We ran RPBE//r2SCAN+rVV10 on the etch reaction SnF4(s) + NMe3(g) → SnF4(NMe3)(g) of bulk SnF<sub>4</sub> crystal (I4/mmm) (remark: only r2SCAN+rVV10 has a lab check's verdict) and found that its ΔE<sub>rxn</sub> per atom removed (overall reaction) is -0.60 eV.
When the reaction Zr* + 4 F* + 2 H(Me2amd)(g) → Zr vacancy + ZrF2(Me2amd)2(g) + 2 HF(g) (Me2amd = N,N'-dimethylacetamidinate) at a top Zr atom (originally bonded to 6 F) on β-ZrF4(-111) (1.80 nm² cell) is calculated with RPBE//r2SCAN+rVV10 (remark: r2SCAN+rVV10 missed its lab check on which materials etch), the ΔE<sub>rxn</sub> per atom removed (overall reaction) is 1.94 eV.